Calculated properties

AuPdTi (I4mm, tetragonal), -1% equibiaxial strain in (110) | PBEsol (remark: without LO-TO splitting) | highest Γ-point phonon frequency: 227 cm⁻¹
Ag2In2Se3S (Pm), +1% uniaxial strain along [010] | PBEsol | wavenumber of the lowest-lying optical phonon at the Brillouin zone centre (negative if imaginary): 19.81 cm⁻¹